[PET-OMat-S (machine-learned potential)] Ca₃Ni₂O₅ (space group Immm): volume = 12.3 Å³/atom